Calculated properties

- anatase TiO2 (I41/amd) with Sb at 6.25% of the Ti positions and a dopant density of 1.8 × 10²¹ /cm³, regularly spaced neutral dopants, constrained to the pristine r2SCAN cell, no SO coupling: TASK on r2SCAN geometries (remark: not checked against measurements) shift of the valence band maximum on doping, referenced to the host atomic cores -0.131 eV, unfolded spectral weight of the valence band maximum 98 %, Sb share of the VB edge 0.3 %, conduction-band shift ΔEc relative to the undoped crystal, aligned at the host cores 0.125 eV, retained spectral weight at the conduction band minimum (CBM) 90 %, fraction of the conduction band edge state on antimony 0.1 %
- amorphous oxide with a metal composition of In:Ga:Zn = 5:1:6, O atom (bonded to 2 In and 2 Zn; 2.89 Å from the defect) at interstitial H (charge +1; as a hydroxyl; nearest metals Zn at 2.4 Å, Zn at 2.4 Å, In at 2.6 Å, Ga at 2.7 Å and In at 2.9 Å): HSE06 on r2SCAN geometries (remark: such values missed their lab check; a learned potential made the glass) C_Q (e²qQ/h) of ¹⁷O 3.41 MHz
- single Pt atom adsorbed at an A-type, square-microfaceted step of Zn(0001): r2SCAN+rVV10 (remark: this method missed its lab check on barriers; the adatom is metastable, as it's lower once it enters or rearranges the surface; probably depends on the cell's size) energy barrier for hops parallel to the step, at its lower edge 0.140 eV
- gas-phase dissociative ionization e⁻ + Hf(NMe2)3(NSi2H6) → Hf(NMe2)2(NSi2H6)⁺ (rearranged) + NMe2 + 2 e⁻: ωB97M-V//ωB97X-D3(BJ) (remark: not checked against measurements) thermochemical onset at 0 K 9.19 eV
- otherwise H-covered Si(110), band of the twist of SiH2 bonded to Cl and Ge (one mode per cell) at the reacting site after the step SiH2Cl2(g) → SiH2Cl* + Cl* (at two bonded surface atoms (bare Si and bare Ge)), 1.3 nm² cell: rev-vdW-DF2 (remark: the product may have lower forms) ν̃_harm 679 cm-1
- hydroxylated α-cristobalite SiO2(101) (single silanols, 4.9 OH/nm²), gain peak (mostly the symmetric Si-H stretch of SiH2 bonded to Cl and O) in the infrared difference spectrum (after less before, reacting groups only, field normal to the surface, 20 cm-1 line width) of the step O-SiMe3* + SiH2Cl2 → O-SiH2Cl* + SiMe3Cl (earlier: SiMe3(NMe2) binds at O-H and loses NMe2 as HNMe2), cell area 1.6 nm²: r2SCAN+rVV10 (remark: such values missed their lab check in r2SCAN+rVV10; the product may have lower forms) ν̃_harm 2265 cm-1
- Cu substituting for Si at the coincidence interface of B20 CoSi(001) with O-terminated α-quartz SiO2(0001), substituting on the most open Si site, one solute atom per 1.54 nm², matched at 8:7 surface cells, rotated by 0°, SiO2 strained by 2.9% and 1.8%: r2SCAN (remark: not checked against measurements; an idealized interface, with no sites tried inside the SiO2; the partner has distorted; r2SCAN probably overstates its magnetism; the host has moments that may be an artifact; the interface was relaxed in a higher electronic state) bulk-to-segregation-site energy difference for the solute, substitutional in bulk CoSi as reference (negative = exothermic segregation) -0.88 eV
- the aqueous cleavage of the Si-O bond of Si(OH)3-OC2H5 (a cluster model of deposited SiO2) by water (helped by H3PO4), 3 further explicit waters, etchant at 1 mol/L, associative path: r2SCAN-D4/SMD//B3LYP-D4 (remark: this method missed its lab check; in ωB97M-V/SMD it lies below a neighboring minimum, so is no barrier from that side) relative Gibbs energy of TS1 (Si-O bond forming and H transfer, 25 °C, separated reactants taken as zero) 50.9 kJ mol⁻¹, Gibbs energy ΔG of the Si–O bond-breaking transition state TS3 at 25 °C referenced to infinitely separated reactants 60.7 kJ mol⁻¹